Simulation summary

## Ti2Ta3NbN6 (titanium tantalum niobium nitride) in P-6m2, on the lattice of Hf2Ta3NbN6
DFT-PBEsol results
mean distance to the nearest neighbour: 2.200 Å
mean distance from the Ti site to its 6 nearest neighbours: 2.196 Å